LDA run on TiGeO4(100) surface (I-4m2, tetragonal), 7.4 Å thick finished: electron affinity χ = 4.58 eV
MACE-MPA-0 (machine-learned potential) run on Sc2Fe3Ir (R-3m, rhombohedral), neutral Fe-on-Sc antisite defect (Fe_{Sc}), supercell size: 24 atoms, reference: pure elements finished: ΔE_f = 1.93 eV
HSE06 run on HgGe2S2(11-20) surface (R-3m, rhombohedral), 3.6 Å thick finished: calculated direct band gap = 0.836 eV
HSE06 run on SrLaIn(11-20) surface (P63/mmc, hexagonal), 11.2 Å thick finished: calculated band gap E_g = 0.00 eV
PBEsol run on BaAu2GaGe (Cmme) finished: DOS within ~0.4 eV of E_F = 0.495 states/eV per atom
HSE06 run on BeCd3S2Te2(11-20) surface (R3m, rhombohedral), 8.4 Å thick finished: calculated direct band gap = 2.403 eV
vdW-DF2 run on 6R-tantalum disulfide (R3m, rhombohedral), Ge incorporated on the S sublattice (Ge_{S}) (site 3 of 4), substituted fraction x = 1/16 finished: DOS within ~0.4 eV of E_F = 0.608 states/eV per atom
r²SCAN+rVV10 run on MgY4AuZn2 (R-3m, rhombohedral), Mn incorporated on the Mg sublattice (Mn_{Mg}), substituted fraction x = 1/4 finished: DOS within ~0.4 eV of E_F = 0.697 states/eV per atom, spin polarization near the Fermi level = -3.81 %, M_tot per cell = 3.969 μB, largest atomic spin magnetic moment = 4.462 μB
HSE06 run on Ti2CO (I41/amd, tetragonal), Si incorporated on the C sublattice (Si_{C}), substituted fraction x = 1/8 finished: energy of substitution = 4.46 eV
HSE06 run on Sr4S3(10-11) surface (R-3m, rhombohedral), 7.3 Å thick (remark: doubtful: it includes the strain energy of another functional's geometry) finished: γ_surf = 0.81 J/m²
r²SCAN run on AuAg2Sn4 (C2/m) finished: calculated band gap E_g = 0.00 eV
r²SCAN+D3(BJ) run on TiPt3S3Te4Se (Cm, monoclinic) finished: E_f = -0.59 eV atom⁻¹
PBEsol run on Sc3GaN4 (C2/m), (010) surface, 6.2 Å film finished: calculated direct band gap = 1.476 eV
r²SCAN run on NbCo3 (P3m1), neutral Co vacancy (site 3 of 5), 36-atom cell, Co-rich (remark: not the ground state; doubtful) finished: ΔE_f = 1.63 eV
HISS run on HfZr5GaSb2 (Amm2, orthorhombic) finished: atomic volume = 21.6 Å^3/atom
HSE06 run on SrCuGe (I41md, tetragonal) finished: calculated band gap E_g = 0.00 eV